With PBEsol, we obtain for WTi3N4 (space group P3m1, No. 156) (remark: without LO-TO splitting) a highest optical phonon frequency at Γ of 708 cm^-1.
Calculations on CdPbAs2 (space group P-4m2, No. 115) with r2SCAN (remark: without LO-TO splitting) yield a highest optical phonon frequency at Γ of 194 cm^-1.